Calculated properties

Within revTPSS, HfAl₄C₄ in P3̄m1, #164 is found to have a total magnetic moment per atom of 0.0 μ_B/atom. Within r²SCAN+rVV10, VSe5 in P-1 is found to have a volume of 25 Å^3/atom. Within DFT-r2SCAN, the (021) surface of Pd3B in Pnma is found to have a surface energy per unit area of 1.6 J m-2. Within r²SCAN, from the Fermi surface, CaNi2Al in P63/mmc is found to have an average plasma frequency of 5.49 eV. The (011) surface of Lu7Ru2S2 in Imm2 was studied in DFT-r2SCAN, where its surface energy per unit area equals 0.9 J m-2. Within r²SCAN+rVV10, Cu₄GeP₈(211) surface in I4₁/a, #88 is found to have a surface energy per unit area of 1.1 J m-2. Within the RPA on parting layers (on PBEsol's orbitals, with r²SCAN+rVV10's spacing and relaxation), LiI·H2O in Pmma is found to have a RPA exfoliation energy of 25.5 meV/Å². The dilute limit of Si doping in InHf₃N₂ in P6₃/mmc, #194 was studied in DFT-r2SCAN, where its heat of solution of silicon on the nitrogen sublattice equals 1.40 eV, its enthalpy of solution of Si substituting for N at the solubility limit equals 2.86 eV and its volume change per Si atom substituting for N equals 15.9 Å^3. Within DFT-r2SCAN, ScPdAg₂(110) surface in I4/mmm, #139 is found to have an electron work function of 4.2 eV. Within DFT-r2SCAN, Ti₂SnO₆ in P4₂/mnm, #136 is found to have an enthalpy of formation of -2.8 eV per atom. Within DFT-r2SCAN, Pt₂Cu₇ in Fmmm, #69 is found to have a volume of 12 Å^3/atom. Ni8GaSn8O3(BO3)15 in R3 was studied in r²SCAN+U (remark: the magnetic order is undecided), where its maximum atomic magnetic moment μ_max equals 1.74 μ_B, its μ_0M_s equals 0.00 T and its energy of the lowest non-ferromagnetic order relative to the ferromagnetic state equals 0.0 meV per magnetic atom. Within r²SCAN+rVV10, Mn₃FeS₆ in R3̄, #148 is found to have a volume of 17 Å^3/atom. Within DFT-r2SCAN, Ca₂Co₂Cl in P6₃/mmc, #194 (remark: the magnetic order is undecided) is found to have a maximum atomic magnetic moment μ_max of 1.58 μ_B, a μ_0M_s of 0.00 T, an unsigned degree of spin polarisation at EF of 0.00 % and an energy of the lowest non-ferromagnetic order relative to the ferromagnetic state of 0.0 meV per magnetic atom. The (210) surface of V6CoIr in Pm-3 was studied in DFT-r2SCAN, where its surface energy per unit area equals 3.1 J m-2. Co₃Ni₁₃ in Amm2, #38 was studied in DFT-r2SCAN, where its maximum atomic magnetic moment μ_max equals 2.04 μ_B, its μ_0M_s equals 1.04 T, its unsigned degree of spin polarisation at EF equals 79 % and its energy of the lowest non-ferromagnetic order relative to the ferromagnetic state equals 59 meV per magnetic atom. Within DFT-r2SCAN, Ti₂Cr₃Si(101̄1) surface in P6₃/mmc, #194 (without spin polarization) is found to have a surface energy per unit area of 2.8 J m-2. Within DFT-HSE06, MoIn₁₅As₁₆ in Fmm2, #42 is found to have a calculated energy band gap of 0.0 eV. Within DFT-HSE06, LaSc₁₅In₃₂O₇₂ in P3, #143 is found to have a calculated band gap with SOC of 3.92 eV. Within a hydrogen-like model (on r²SCAN's band mass), the lithium interstitial in ordered CdSe₀.₇₅S₀.₂₅ in Pmn2₁, #31 (remark: a hydrogen-like estimate) is found to have a donor depth below Ec of 0.02 eV and a depth of the defect's deepest level from the nearer band edge of 0.02 eV. Within DFT-r2SCAN, BaSi₂ in I4₁/amd, #141 is found to have a total magnetic moment per atom of 0.0 μ_B/atom. gamma-MoNi₃ was studied in r²SCAN+rVV10, where its shear modulus G equals 102 GPa and its elastic modulus equals 270 GPa. Within DFT-r2SCAN, the phosphorus interstitial in Co₁₀GaB₃ in Fm3̄m, #225 is found to have a binding energy Eb of one inserted P atom of 0.79 eV, a ΔV_rel(P_i) of 4.3 Å^3 and a change in total magnetic moment of the cell on adding one P atom of 0.28 μ_B. Ac₂TlGe₂ in P4/mbm, #127 was studied in DFT-r2SCAN, where its calculated energy band gap equals 0.0 eV.